Computed values

low-density amorphous InGaZnO$_4$ (5.53 g/cm³), Zn atom (bonded to 4 O at 1.95 to 2.00 Å), defect-free, quenched sample 1 by HSE06 on r2SCAN geometries (remark: such values missed their lab check; a learned potential made the glass) => electric quadrupole interaction constant C_Q(⁶⁷Zn) -16.2 MHz
Si(111) slab whose topmost Si atoms each carry one H, reaction Si-H* + AlCl3 → Si-AlCl2* + HCl (ligand exchange on a hydrogen-ended surface), 1.15 nm² cell by r2SCAN+rVV10 => transition-state shift in the cell's outward dipole with respect to the surface before the reaction step -0.26 e Å, Hirshfeld charge Q$_{Hirsh}$ (reacting Si, TS) -0.04 e, Hirshfeld charge Q$_{Hirsh}$ (reacting H, TS) 0.04 e, Hirshfeld charge Q$_{Hirsh}$ (reacting Al, TS) 0.33 e, Hirshfeld charge Q$_{Hirsh}$ (reacting Cl, TS) 0.04 e, difference in surface-normal dipole per cell, reacted surface without any gaseous product minus the step's starting surface (positive towards the vacuum) -0.24 e Å
reaction Ru(Me-amd)2(CO)2* + H* → Ru(Me-amd)(CO)2* + HMe-amd* on Ru/Si-terminated CsCl-type RuSi(110), HMe-amd: N,N'-dimethylacetamidine, Me-amd: N,N'-dimethylacetamidinate by harmonic transition-state theory on r2SCAN+rVV10//rev-vdW-DF2 (remark: the same calculation in rev-vdW-DF2 missed its lab check on barriers; the saddle is only one stage's, and another may be higher; DFT didn't follow the whole path) => log10 k$_{fwd}$ (s⁻¹ per site, unit coverages) at 200 °C 6.9, log10 k$_{fwd}$ (s⁻¹ per site, unit coverages) at 300 °C 7.7, log10 k$_{fwd}$ (s⁻¹ per site, unit coverages) at 400 °C 8.4, lg(k$_{rev}$/s⁻¹) at 300 °C, site-normalised, unit coverages -12.3
clean NiSi(010) slab (Miller indices referred to the Pnma cell with b shortest), F atom (in F5Mo; bonded to Mo, and to Si of the surface; one of 2 alike) of reacted MoF6 (split into F4Mo (on Ni and Si) and 2 × F (on Si)), coverage 0.89 per nm² by r2SCAN+rVV10 (remark: the thin slab distorts; the surface is metastable, as it has a lower form; other products may be lower) => F-Mo bond distance 2.21 Å, r(F_ads–Si_surf) 1.73 Å, z − z(top heavy atom of the adsorbate-free surface) 1.8 Å
unsupported 6-cation-layer ZrO$_2$ ($\bar{1}$11) slab cleaved from the monoclinic P21/c phase, bare, doped with 1 Ti for Zr per 44 Å² cell, dopants in the outermost cation layer by LDA on r2SCAN+rVV10 geometries (remark: not checked against measurements) => energy of solution of rutile TiO$_2$ with formation of monoclinic ZrO$_2$ 0.236 eV per Ti, change in vacuum-level discontinuity on dopant incorporation (surface near the dopants minus remote surface) 0.19 eV
rhodium (Rh) in Fm$\bar{3}$m, #225, self-supporting film (orientation (110), thickness 0.67 nm), 5 atomic layers, with 9.8 F atoms/nm² adsorbed in an ordered layer on the top face by RPBE on rescaled r2SCAN geometries (remark: not checked against measurements) => adsorption energy per F atom relative to ½ F$_2$ (negative = bound, no ZPE) -2.29 eV
amorphous Al$_2$O$_3$ with 7.2×10¹⁴ OH/cm², reaction O-H* + Hf(NMe2)4 → O-Hf(NMe2)3* + HNMe2 (Hf(NMe2)4 = tetrakis(dimethylamido)hafnium) at a full inhibitor layer of (dimethylamino)trimethylsilane (bound by SiMe3(NMe2) + H* → SiC3H9* + C2H7N; 2.7 per nm²), less one molecule per cell,, 1.11 nm² cell, gas at 10 Pa by transition-state theory on r2SCAN+rVV10 (remark: not checked against measurements; one patch of a glass that a learned potential made; the slab has a lower form; with estimated vibrations) => log10(net TOF / s⁻¹) at 150 °C, without competing reactions 2.0, log10(net TOF / s⁻¹) at 250 °C, without competing reactions 0.3, log10(net TOF / s⁻¹) at 350 °C, without competing reactions -0.8
gallium silicate model compound Si(OH)$_3$-OGa(OH)$_2$(H$_2$O) undergoing H$_3$PO$_4$-facilitated Si–O hydrolysis in water, 3 further explicit waters, etchant at 1 mol/L, associative path by LC-ωPBE-D3(BJ)/SMD//B3LYP-D4 (remark: this method missed its lab check; includes the metal's uptake of water; the metal may hold too few waters; forms with a further bridge, which can be much lower, were left out) => ΔG(isolated reactants → Si–O cleavage TS4) at 25 °C 53.3 kJ mol⁻¹, G$_{rel}$ of the product complex (25 °C, reference: infinitely separated reactants) -3.9 kJ mol⁻¹